Computed values

1. Au adatom on free-standing monolayer MoSi2N4: r2SCAN+rVV10 (remark: not checked against measurements) formation energy of the neutral defect relative to bulk fcc Au 3.22 eV
2. F_Se in freestanding 1L WSe2 (2H phase, biaxial strain ε = +4%): DFT-HSE06 (remark: not checked against measurements) E_f(q = 0), F2 gas and solid Se references 0.01 eV
3. As_Sn in free-standing monolayer 1T-SnSe2: rev-vdW-DF2 (remark: a lower bound, as the guest's own compounds aren't counted; not checked against measurements) defect formation energy in the neutral charge state, Sn-rich limit, elemental solid As reference 1.35 eV, defect formation energy in the neutral charge state, Se-rich limit, elemental solid As reference 0.54 eV
4. substitutional Pt on the P site in freestanding single-layer black phosphorus: r2SCAN+rVV10 (remark: depends on the cell's size; the same atoms are lower as another defect; not checked against measurements) formation energy when neutral (from fcc Pt and black P) 0.86 eV, E_f^neutral (μ_P from the monolayer, other species from the elements) 0.95 eV
5. isolated fluorine adatom on an unsupported 2H-WTe2 monolayer: rev-vdW-DF2 (remark: a carrier spreads over the cell; its spin or shape changed in this method; not checked against measurements) neutral-state formation energy with gaseous F2 as the reference phase -1.43 eV
6. Se substituting for S beside an empty S site in the other S sublayer of an unsupported 2H-WS2 monolayer: rev-vdW-DF2 (remark: not checked against measurements) formation energy of the neutral defect relative to solid Se and α-S 3.50 eV
7. Co on Zr's site in free-standing monolayer 1T-ZrSe2: DFT-HSE06 (remark: depends on the cell's size; a hybrid suits the metal reservoir poorly; a lower bound, as the guest's own compounds aren't counted; not checked against measurements) neutral-state formation energy at Zr-rich chemical potentials, with hexagonal close-packed cobalt as the Co source 4.72 eV, neutral-state formation energy at Se-rich chemical potentials, with hexagonal close-packed cobalt as the Co source 0.01 eV
8. an adatom of Cr on free-standing monolayer 1T-HfS2: DFT-HSE06 (remark: a hybrid suits the metal reservoir poorly; not checked against measurements) E_f(q = 0), μ_Cr = μ(bcc Cr) 1.02 eV
9. NO_Se substitutional complex in monolayer 1T-PtSe2 without substrate: r2SCAN+rVV10 (remark: depends on the cell's size; not checked against measurements) formation energy when neutral (from N2 gas, O2 gas and solid Se) 1.31 eV
10. substitutional oxygen pair on neighboring Se sites in opposite sublayers of substrate-free monolayer MoSe2 (2H phase): rev-vdW-DF2 (remark: not checked against measurements) E_f(q = 0), O2 gas and solid Se references -3.45 eV
11. interstitial Cl inside the layer in free-standing monolayer ZrNCl (β): DFT-HSE06 (remark: the same atoms are lower as another defect; not checked against measurements) neutral-state formation energy with gaseous Cl2 as the reference phase 4.77 eV
12. S replacing one Se atom in isolated 1L puckered GeSe: rev-vdW-DF2 (remark: a lower bound, as the guest's own compounds aren't counted; not checked against measurements) neutral defect formation energy under Ge-rich conditions, with μ_S referenced to α-S -0.44 eV, neutral defect formation energy under Se-rich conditions, with μ_S referenced to α-S -0.15 eV
13. Pt on Se's site in free-standing monolayer InSe: DFT-HSE06 (remark: a hybrid suits the metal reservoir poorly; not checked against measurements) formation energy in the neutral charge state with fcc Pt and solid Se as references 2.11 eV
14. vacancy of Sn beside an adatom of H in free-standing monolayer 1T-SnS2: DFT-HSE06 (remark: a lower bound, as the guest's own compounds aren't counted; not checked against measurements) E^f(q = 0) at the Sn-rich limit, H chemical potential set by gaseous H2 3.58 eV, E^f(q = 0) at the S-rich limit, H chemical potential set by gaseous H2 2.23 eV
15. As_Se defect in a free-standing GaSe monolayer: rev-vdW-DF2 (remark: a lower bound, as the guest's own compounds aren't counted; not checked against measurements) defect formation energy in the neutral charge state, Ga-rich limit, elemental solid As reference 0.63 eV, defect formation energy in the neutral charge state, Se-rich limit, elemental solid As reference 1.68 eV
16. Co_Mo-V_Te defect pair in a free-standing 2H-MoTe2 monolayer: rev-vdW-DF2 (remark: a lower bound, as the guest's own compounds aren't counted; not checked against measurements) neutral-state formation energy at Mo-rich chemical potentials, with hexagonal close-packed cobalt as the Co source 2.83 eV, neutral-state formation energy at Te-rich chemical potentials, with hexagonal close-packed cobalt as the Co source 2.57 eV
17. CH_S substitutional complex in monolayer 1T-PtS2 without substrate: r2SCAN+rVV10 (remark: a lower bound, as the guest's own compounds aren't counted; not checked against measurements) formation energy of the neutral defect under Pt-rich conditions, with C from graphite and H from H2 gas 2.42 eV, formation energy of the neutral defect under S-rich conditions, with C from graphite and H from H2 gas 2.97 eV
18. (CH)_S in free-standing monolayer GaS: r2SCAN+rVV10 (remark: a lower bound, as the guest's own compounds aren't counted; not checked against measurements) formation energy of the neutral defect under Ga-rich conditions, with C from graphite and H from H2 gas 1.69 eV, formation energy of the neutral defect under S-rich conditions, with C from graphite and H from H2 gas 3.15 eV